Cr1 Cs1 In1 Se3 [Cmcm] was studied in r2SCAN+rVV10, where its largest atomic moment equals 3.61 μB, its magnetisation equals 0.00 T and its lead of parallel spins over the best other order equals -11 meV per magnetic atom.
Br3 Fe2 I1 [Pm] was studied in r2SCAN+rVV10, where its largest atomic moment equals 3.54 μB, its magnetisation equals 0.00 T and its lead of parallel spins over the best other order equals -94 meV per magnetic atom.
Ga2 Mn3 Ni3 [P6̄m2] was studied in r2SCAN, where its largest atomic moment equals 3.53 μB, its magnetisation equals 0.00 T, its size of the spin polarisation at Fermi level equals 0.0 % and its lead of parallel spins over the best other order equals -40 meV per magnetic atom.
Within r2SCAN+U, Cs1 O5 V2 [P4/nmm] is found to have a largest atomic moment of 0.64 μB, a magnetisation of 0.00 T and a lead of parallel spins over the best other order of -23 meV per magnetic atom.
Within r2SCAN, LaFeSn2 [P4/nmm] is found to have a largest atomic moment of 2.97 μB, a magnetisation of 0.00 T, a size of the spin polarisation at Fermi level of 0.0 % and a lead of parallel spins over the best other order of -102 meV per magnetic atom.
Within r2SCAN+U, Co1 Cr1 Li1 O4 [Imma] is found to have a largest atomic moment of 2.35 μB, a magnetisation of 0.00 T and a lead of parallel spins over the best other order of -3 meV per magnetic atom.
Within r2SCAN, F6 Li2 Mn1 [Im3̄] (remark: the magnetic order is undecided) is found to have a largest atomic moment of 2.44 μB and a magnetisation of 0.11 T.
Eu2 Ir1 Ni3 [P6₃/mmc] was studied in r2SCAN, where its largest atomic moment equals 6.77 μB, its magnetisation equals 1.49 T and its size of the spin polarisation at Fermi level equals 70 %.